Simulation summary

1. cubic Ti2ReRu (space group No. 225): r2SCAN meta-GGA modulus of rigidity (G) 100 GPa, modulus of elasticity 263 GPa
2. Pd3Sn2Sb (space group Cmcm): r2SCAN+rVV10 modulus of rigidity (G) 32 GPa, modulus of elasticity 87 GPa
3. cubic Nb4Zn2C (space group No. 227): r2SCAN meta-GGA modulus of rigidity (G) 90 GPa, modulus of elasticity 235 GPa
4. Zr2Ag3 (space group P4/nmm): r2SCAN+rVV10 modulus of rigidity (G) 48 GPa, modulus of elasticity 129 GPa
5. orthorhombic TiAs4O12 (space group No. 60): r2SCAN meta-GGA modulus of rigidity (G) 12 GPa, modulus of elasticity 30 GPa
6. ScCrO3 (space group Pnma): r2SCAN+U+rVV10 modulus of rigidity (G) 109 GPa, modulus of elasticity 280 GPa
7. tetragonal TaNi15Sb4 (space group No. 123): r2SCAN meta-GGA modulus of rigidity (G) 77 GPa, modulus of elasticity 203 GPa
8. orthorhombic Sc3MgAl (space group No. 63): r2SCAN meta-GGA modulus of rigidity (G) 41 GPa, modulus of elasticity 101 GPa